Calculated properties

Mn₂TeI₂ (P-3m1) was studied in r²SCAN+rVV10, where its calculated smallest direct gap equals 1.48 eV.
TlBeAsS₃ (Cmce) was studied in DFT-HSE06, where its calculated smallest direct gap equals 2.26 eV.
Within DFT-HSE06, Er₂(C₂O₄)(HPO₃)₂·4H₂O (P-1) (remark: 4f levels left out) is found to have a calculated smallest direct gap of 5.67 eV.
Within DFT-HSE06, zinc phosphorus trisulfide (Zn₂P₂S₆) (C2/m) is found to have a calculated smallest direct gap of 3.57 eV.
Within DFT-HSE06, CaPdF₄ (I4/mcm) is found to have a calculated smallest direct gap of 3.43 eV.
Cu₂CdSnTe₄ (I-42m) was studied in HSE06+D3, where its calculated smallest direct gap equals 0.89 eV, its crystallographic density Dx equals 6.25 g cm⁻³ and its decomposition energy (negative if stable) equals -1 meV/atom. In experiments on it, the density is 6.127 g/cm³ (stannite, 300 K, X-ray).
Within r²SCAN+rVV10, orthorhombic dicalcium silicide is found to have a calculated smallest direct gap of 0.48 eV. In experiments on it, the band gap is 0.9 eV (298 K, from conductivity slope or optical absorption edge, not stated which).
BaLaYMgPo₅ (Cmc2₁) was studied in DFT-HSE06, where its calculated smallest direct gap equals 1.24 eV.
Within DFT-HSE06, K₃CuO (Pm-3m) is found to have a calculated smallest direct gap of 1.56 eV.
BaSbS₃ (P2₁/c) was studied in DFT-HSE06, where its calculated smallest direct gap equals 1.66 eV.
Within DFT-HSE06, InAlO₃ (P6₃/mmc) is found to have a calculated smallest direct gap of 4.44 eV.
LiLuO₂ (I4₁/amd) was studied in DFT-HSE06, where its calculated smallest direct gap equals 5.90 eV.
Within DFT-HSE06, GaTeCl (Pnnm) is found to have a calculated smallest direct gap of 3.16 eV.
Within DFT-r2SCAN, GdHTe (P-6m2) is found to have a calculated smallest direct gap of 2.06 eV.
YCuTe₂ (Pnma) was studied in DFT-HSE06, where its calculated smallest direct gap equals 1.21 eV.
KAlSe₂ (I-42d) was studied in DFT-r2SCAN, where its calculated smallest direct gap equals 3.37 eV.